First-principles data

With Meep, on r2SCAN+rVV10, we obtain for hexagonal SnHgBa [P63/mmc, No. 194] an extinction ratio of the wire grid at 248 nm of 23.1 dB and a WGP transmission T (λ = 248 nm) of 44 %.